## Nb2Ni2GeSi [P4mm], Ti substituting for Nb (next to 4 Ge, 4 Nb, 4 Ni and 1 Si), 1 in 8
vdW-DF-cx results
remark: doubtful: it includes the strain energy of another functional's geometry
substitution energy: -0.34 eV

## Zn₃LaMg₂ [P6/mmm], cadmium atom occupying a magnesium lattice site, on 1 of 12 sublattice sites
vdW-DF2 results
substitution energy: 0.20 eV

## δ-WN [P-6m2], La substituting for W, 1 in 18
GGA-PBEsol results
substitution energy: -0.01 eV

## A15 V3Ge [Pm-3n], Li substituting for Ge, 1 in 8
GGA-PBEsol results
substitution energy: 3.69 eV

## Ga₈Te₄SeS₃ [Pm], bismuth atom occupying a tellurium lattice site (site 4 of 4), on 1 of 8 sublattice sites
rev-vdW-DF2 results
remark: doubtful: it includes the strain energy of another functional's geometry
substitution energy: 1.44 eV

## GaIr₃Y₂Si₄ [C222], lead atom occupying a silicon lattice site (site 3 of 3), on 1 of 12 sublattice sites
GGA-PBEsol results
substitution energy: 1.75 eV

## GaIr₂Sr₂Ge [P4mm], indium atom occupying a germanium lattice site, on 1 of 4 sublattice sites
PET-MAD-S 1.6 (machine-learned potential) results
substitution energy: 0.93 eV

## Zn₂RbBO₃Br₂ [R32], selenium atom occupying a bromine lattice site, on 1 of 8 sublattice sites
LDA results
remark: doubtful: it includes the strain energy of another functional's geometry
substitution energy: 3.14 eV

## Ni₅AsTe₂, bismuth atom occupying an arsenic lattice site in a sheet, on 1 of 4 sublattice sites
LDA results
substitution energy: 1.40 eV

## Y4CoCu3 [Pmm2], Ni substituting for Co, 1 in 4
r2SCAN+rVV10 results
remark: doubtful: it includes the strain energy of another functional's geometry
substitution energy: -0.87 eV

## Pt₃Rh₈ [C2/m], iron atom occupying a rhodium lattice site (site 1 of 4), on 1 of 24 sublattice sites
r²SCAN results
substitution energy: -0.66 eV

## PdK₅O₂Br [P4/mmm], cesium atom occupying a potassium lattice site (10-fold site), on 1 of 20 sublattice sites
AM05 results
remark: doubtful: it includes the strain energy of another functional's geometry
substitution energy: 0.13 eV

## wurtzite magnesium selenide, bismuth atom occupying a selenium lattice site, on 1 of 36 sublattice sites
HSE results
substitution energy: 4.02 eV

## stannite CZGeS, silicon atom occupying a germanium lattice site, on 1 of 5 sublattice sites
r2SCAN+rVV10 results
substitution energy: -0.90 eV

## Ta5Ti3C8 [C222], Mg substituting for Ti (site 2 of 2), 1 in 6
GGA-PBEsol results
substitution energy: 3.06 eV

## Al₅Ni₂La [Immm], copper atom occupying a nickel lattice site, on 1 of 8 sublattice sites
GGA-PBEsol results
substitution energy: 0.82 eV

## HfTaNbC3 [P3m1], Si substituting for C (site 5 of 6), 1 in 24
OFR2 results
remark: doubtful: it includes the strain energy of another functional's geometry
substitution energy: 2.65 eV

## Ni₆FeCr [P4/mmm], platinum atom occupying a nickel lattice site (next to 2 Cr, 2 Fe and 8 Ni), on 1 of 24 sublattice sites
PET-OMat-S (machine-learned potential) results
substitution energy: -0.35 eV

## Sn₂LaBa₃O₉ [P3̄m1], aluminum atom occupying a tin lattice site, on 1 of 4 sublattice sites
HSE results
substitution energy: -0.58 eV

## wolframite-type scandium orthoniobate [P2/c], potassium atom occupying a scandium lattice site, on 1 of 8 sublattice sites
MS-PBEl results
remark: doubtful: it includes the strain energy of another functional's geometry
substitution energy: 9.19 eV

## Sn₄ZrS₇Se₃ [P3m1], arsenic atom occupying a selenium lattice site (site 1 of 3), on 1 of 9 sublattice sites
r2SCAN+D3(BJ) results
substitution energy: 1.85 eV

## MoCuAl4 [P4/mmm], W substituting for Mo, 1 in 4
optB88-vdW results
remark: doubtful: it includes the strain energy of another functional's geometry
substitution energy: 0.47 eV

## SnPd₄Ba₂Sb₃ [C222], platinum atom occupying a palladium lattice site (site 2 of 3), on 1 of 12 sublattice sites
GGA-PBEsol results
substitution energy: 0.09 eV

## Zn₂AgZr [P4/mmm], aluminum atom occupying a zinc lattice site, on 1 of 16 sublattice sites
PET-OMAD-S (machine-learned potential) results
substitution energy: -0.26 eV